substitutional In on Si site 1 (2 Ge and 2 Si neighbors) in layer 4 of the a-Ti0.50(Si,Ge)0.50/Si0.5Ge0.5 interface (sample 17) by DFT-r2SCAN -> volume added by the dopant 4.50 Å³, energy left once the dopant is taken out 0.00075 eV, volume change left once the dopant is taken out, in size 0.46 Å³
carbon impurity in an open-volume site of an amorphous Ti0.33Si0.67 contact film on silicon (site 1, empty coordination shell, sample 4) by DFT-r2SCAN -> volume added by the dopant -4.27 Å³, energy left once the dopant is taken out 0.00065 eV, volume change left once the dopant is taken out, in size 0.14 Å³
As_Si on the film side of the a-Ti0.50(Si,Ge)0.50/Si0.5Ge0.5 contact (wide sample 3, site 7, neighbors: 7 Ti + 2 Ge + 1 Si) by DFT-r2SCAN -> volume added by the dopant 5.47 Å³, energy left once the dopant is taken out 0.0010 eV, volume change left once the dopant is taken out, in size 0.063 Å³
Sb_Si at the a-Mo0.33Si0.67/Si contact (plane 5, site 1, 4 Si neighbours, sample 3) by DFT-r2SCAN -> volume added by the dopant 8.70 Å³, energy left once the dopant is taken out 0.0015 eV, volume change left once the dopant is taken out, in size 0.19 Å³
Al replacing Si in the amorphous layer at the Ti0.62Si0.38/Si interface (site 6, 9-fold Ti coordination, sample 2) by DFT-r2SCAN -> volume added by the dopant 1.58 Å³, energy left once the dopant is taken out 0.00052 eV, volume change left once the dopant is taken out, in size 0.082 Å³
Sn for Si in plane 4 (site 1, with 4 Si as neighbours) at a contact of amorphous Mo0.33Si0.67 on Si, sample 3 by DFT-r2SCAN -> volume added by the dopant 6.63 Å³, energy left once the dopant is taken out 0.00098 eV, volume change left once the dopant is taken out, in size 0.44 Å³
Sb for Ge in plane 4 (site 6, with 2 Ge and 2 Si as neighbours) at a contact of amorphous Ti0.50(Si,Ge)0.50 on Si0.5Ge0.5, wide sample 6 by DFT-r2SCAN -> volume added by the dopant 7.79 Å³, energy left once the dopant is taken out 0.00073 eV, volume change left once the dopant is taken out, in size 0.17 Å³
Se-doped a-Ti0.50Si0.50/Si contact (wide sample 4, dopant on Si site 5 in the film, next to 6 Ti + 2 Si) by DFT-r2SCAN -> volume added by the dopant 4.35 Å³, energy left once the dopant is taken out 0.00042 eV, volume change left once the dopant is taken out, in size 0.084 Å³
amorphous Ti0.50(Si,Ge)0.50 contact on Si0.5Ge0.5 (sample 1) with B in place of the plane-1 Si atom at site 1 (adjacent to 1 Ti, 1 Ge and 3 Si) by DFT-r2SCAN -> volume added by the dopant -10.9 Å³, energy left once the dopant is taken out 0.00034 eV, volume change left once the dopant is taken out, in size 0.016 Å³
amorphous Ti0.50(Si,Ge)0.50 contact on Si0.5Ge0.5 (sample 1) with P in place of the plane-1 Si atom at site 3 (adjacent to 1 Ti, 1 Ge and 2 Si) by DFT-r2SCAN -> volume added by the dopant -0.751 Å³, energy left once the dopant is taken out 0.0013 eV, volume change left once the dopant is taken out, in size 0.25 Å³
substitutional Se on Si site 2 (2 Ge and 2 Si neighbors) in layer 4 of the a-Ti0.50(Si,Ge)0.50/Si0.5Ge0.5 interface (sample 13) by DFT-r2SCAN -> volume added by the dopant 7.63 Å³, energy left once the dopant is taken out 0.00056 eV, volume change left once the dopant is taken out, in size 0.16 Å³
Sb substituting for Si in atomic layer 2 of the interface between amorphous Ti0.62Si0.38 and Si (site 4, coordinated by 1 Ti and 4 Si, sample 2) by DFT-r2SCAN -> volume added by the dopant 9.46 Å³, energy left once the dopant is taken out 0.00077 eV, volume change left once the dopant is taken out, in size 0.19 Å³
In_Si at the a-Ti0.50Si0.50/Si contact (plane 3, site 1, 4 Si neighbours, sample 3) by DFT-r2SCAN -> volume added by the dopant 9.13 Å³, energy left once the dopant is taken out 0.00073 eV, volume change left once the dopant is taken out, in size 0.021 Å³
As_Ge at the a-Ti0.50Ge0.50/Ge contact (plane 3, site 1, 4 Ge neighbours, sample 2) by DFT-r2SCAN -> volume added by the dopant 5.12 Å³, energy left once the dopant is taken out 0.00074 eV, volume change left once the dopant is taken out, in size 0.13 Å³
B in a void of the film (site 1, with 1 Co and 3 Si as neighbours) at a contact of amorphous Co0.50Si0.50 on Si, sample 1 by DFT-r2SCAN -> volume added by the dopant 3.81 Å³, energy left once the dopant is taken out 0.0011 eV, volume change left once the dopant is taken out, in size 0.38 Å³
S for Si in the film (site 2, with 4 Si as neighbours) at a contact of amorphous Ti0.50Si0.50 on Si, sample 18 by DFT-r2SCAN -> volume added by the dopant 1.12 Å³, energy left once the dopant is taken out -0.00019 eV, volume change left once the dopant is taken out, in size 0.0055 Å³